Task: estimate the MACE-MPA-0 (machine-learned potential) result for ZnCuSn2O6 [R3, No. 146].
Answer: stiffness matrix element C44 43.38 GPa, ν_VRH 0.371, polycrystalline longitudinal elastic wave velocity v_l 5.963 km/s, transverse elastic wave velocity in the polycrystal 2.703 km/s and θ_D^el 400.3 K

Q: What does MACE-MPA-0 (machine-learned potential) give for CaAg6Sn2 [P4/mmm]?
A: The stiffness matrix element C44 is 12.80 GPa, the ν_VRH is 0.402, the polycrystalline longitudinal elastic wave velocity v_l is 3.088 km/s, the transverse elastic wave velocity in the polycrystal is 1.252 km/s and the θ_D^el is 150.3 K.